First-principles data

Compound	Symmetry	Case	Theory	Remark	Result
orthorhombic Sn2ZnNiPt2La3	Amm2	-	HSE06	-	density of states within about 0.2 eV of the Fermi energy 0.521 states/eV per atom
hexagonal AuCaP(11-20) slab	P6_3/mmc	4.2 Å film	AM05	-	electron affinity χ 2.7 eV
orthorhombic NbTaLi2O6	Pmm2	neutral vacancy on the O sublattice (V(O)) (next to 2 Li, 1 Nb and 1 Ta), 40-atom cell	r2SCAN	doubtful: the moment doesn't fit the electron count, so bands are partly filled on this k-mesh	total spin magnetic moment of the cell 1.778 μB; largest local magnetic moment (spin contribution) 0.306 μB
trigonal Zr3S5Te	P31m	2D sheet, 2 layers	MGGAC	-	electron affinity χ 5.3 eV
tetragonal AlGaCu	P4/nmm	neutral vacancy on the Ga sublattice (V(Ga)), 24-atom cell	HSE06	-	density of states within about 0.4 eV of the Fermi energy 0.291 states/eV per atom
hexagonal AlIr3YB	P6_3/mmc	-	LDA	doubtful: it includes the strain energy of another functional's geometry	mixing enthalpy with respect to P6/mmm YIr3B2 and P6/mmm YIr3Al2 198.6 meV atom⁻¹
orthorhombic SrS3	Aea2	Lu on the Sr site (Lu(Sr)), 25% Lu	vdW-DF-cx	doubtful: the moment doesn't fit the electron count, so bands are partly filled on this k-mesh	total spin magnetic moment of the cell 0.755 μB; largest local magnetic moment (spin contribution) 0.150 μB
monoclinic TiCrAgS4	P2	-	GAM	-	calculated maximum gap around the Fermi energy 0.349 eV; calculated ε(lowest unoccupied) − ε(highest occupied) 0.349 eV
hexagonal Pt2Ca(10-10) slab	P6_3/mmc	9.3 Å film	SOGGA	-	density of states within about 0.2 eV of the Fermi energy 0.773 states/eV per atom
Rb2ThSnS4	P2/m	Sr substituting for Rb (site 2 of 2), 1 in 8	r2SCAN	-	energy of substitution 0.2 eV
Rb2PdSSe	Imm2	-	mBEEF	-	effective mass of electrons 0.80 m_e
Hg2Zn2SeTe3	P3m1	neutral Zn vacancy (site 2 of 2), 32-atom cell, from the pure elements	N12	doubtful: it includes the strain energy of another functional's geometry	defect formation enthalpy ΔH_f 2.1 eV
Ni9Ga3BC2	P-3m1	-	HSE06	-	atomic volume 11 Å3/atom
rhombohedral AuPd2RhSc4	R-3m	-	HSEsol	-	density of states within about 0.4 eV of the Fermi energy 0.474 states/eV per atom
hexagonal CrHf2B6	P6/mmm	-	r2SCAN	doubtful: it includes the strain energy of another functional's geometry	enthalpy of formation -0.8 eV per atom
orthorhombic Rh4UYB4C2	Cmmm	-	PET-OMat-S (machine-learned potential)	-	transverse sound velocity v_t of the polycrystalline aggregate 2.400 km/s; Debye temperature Θ_D from the average sound velocity 349.2 K
orthorhombic Al6Co5Fe(010) slab	Cmmm	6.0 Å film	SevenNet-0 (machine-learned potential)	-	specific surface energy 2.1 J/m²
Zr4Co7Ge6	Im-3m	Ag substituting for Zr, 1 in 8	AM05	-	density of states within about 0.4 eV of the Fermi energy 0.523 states/eV per atom
Ba2HfS2Se2	I4/mmm	-	r2SCAN	doubtful	hole effective mass (harmonic mean over directions) 0.636 m_e
triclinic ZrS2Br2	P-1	-	MGGAC	doubtful	effective mass of electrons 2.83 m_e
Rh	-	substitutional Co atom (Co(Rh)), 1 in 27	vdW-DF-C09	-	density of states within about 0.4 eV of the Fermi energy 1.452 states/eV per atom; spin polarization around the Fermi energy 1.65 %; total spin magnetic moment of the cell 1.745 μB; largest local magnetic moment (spin contribution) 1.333 μB
ZrVPt6	P4/mmm	neutral Pt vacancy (next to 8 Pt, 2 V and 2 Zr), 32-atom cell, from the pure elements	r²SCAN+D3(BJ)	-	defect formation enthalpy ΔH_f 2.3 eV
monoclinic Al2B4N5As	Cm	neutral vacancy on the N sublattice (V(N)) (site 1 of 5), 24-atom cell	r2SCAN	-	calculated ε(lowest unoccupied) − ε(highest occupied) 0.000 eV
monoclinic NiPtGe2(010) slab	P2_1/m	7.2 Å film	r2SCAN	-	electron work function 4.8 eV